crystal & space group & method & V/N [A^3/atom] \\
\hline
RbK4CuO2S & P4/mmm & MACE-MPA-0 (machine-learned potential) & 28 \\